Simulation summary

- Pt on Ru(0001) at 10000 Pa and 260 °C: our DFT code (PBE) (remark: counted from water less hydrogen) energy of O(ads) 1.87 eV
- Os(0001), 160 °C, 100 Pa: VASP (RPBE) (remark: counted from water less hydrogen) energy of O(ads) 0.07 eV